DFT results

According to HSE06 ΔSCF on r2SCAN+rVV10 geometries, a Si atom (in C4H13N2Si; bonded to H and 2 N, and to O of the surface) of the adsorbed product of the step SiH(NMe2)3 → SiH(NMe2)2* + NMe2* on bare monoclinic-phase HfO2 (-111) substrate (coverage 0.76 per nm²) (remark: not checked against measurements; the product may have lower forms) has a Si 2p3/2 core-level shift with respect to Si with H and 3 N neighbors in free SiH(NMe2)3 of 1.40 eV.